PbSn2S2Se (Cmc21), (001) surface, 8.8 Å film
functional: hybrid DFT (HSE06)
CBM depth below vacuum: 3.5 eV

intermetallic MoCoGa (F-43m, cubic)
functional: DFT (PBEsol)
volume: 14 Å³/atom

FeSi-type RuSi, lutetium at the ruthenium position (Lu_Ru), sublattice concentration 1/16
functional: DFT (r2SCAN)
theoretical HOMO-LUMO gap: 0.000 eV

Ti2AlSn (P4/mmm)
functional: r2SCAN+rVV10
density of states within about 0.4 eV of the Fermi energy: 0.665 states/eV per atom

palladium tin sulfide PdSnS (Pca2_1, orthorhombic), (010) surface plane, 18.3 Å thick
functional: HISS
remark: doubtful: the k-points may have missed a band edge, or a crossing of bands
E_vac − E_VBM: 4.1 eV

Pd2Au8Ag, (110) film, about 8 Å thick (on the ordered crystal's own axes)
functional: DFT (PBEsol)
density of states within about 0.2 eV of the Fermi energy: 0.313 states/eV per atom

YPt2In (P21/m)
functional: DFT (PBEsol)
remark: without LO-TO splitting
highest optical phonon frequency at Γ: 179 1/cm

indium gallium fluoride InGaF6 (R-3, rhombohedral), (11-20) surface plane, 7.8 Å thick
functional: DFT (PBEsol)
CBM depth below vacuum: 6.3 eV

Al2In2AsSb3 (P-4m2, tetragonal), neutral antimony-on-indium antisite defect (Sb_In), 32-atom supercell, referenced to the pure elements
functional: DFT (PBEsol)
E_form: 1.5 eV

silver vanadium fluoride AgVF6 (C2/m, monoclinic), neutral vacant silver site (Va_Ag), 32-atom simulation cell
functional: DFT (PBEsol)
average outward breathing displacement of the defect's nearest neighbours: 0.004 Å
largest atomic shift in the host crystal: 0.207 Å

full-Heusler AlFeCo2, indium at the iron position (In_Fe), sublattice concentration 1/8
functional: r2SCAN+rVV10
density of states within about 0.4 eV of the Fermi energy: 0.474 states/eV per atom
spin polarisation in the vicinity of the Fermi level: -14.85 %
total spin moment per cell: 35.57 μ_B
maximum local spin moment: 2.964 μ_B

CuBSe2 (C2/m, monoclinic), arsenic at the selenium position (As_Se) (4-fold site), sublattice concentration 1/16
functional: OFR2
density of states within about 0.4 eV of the Fermi energy: 0.229 states/eV per atom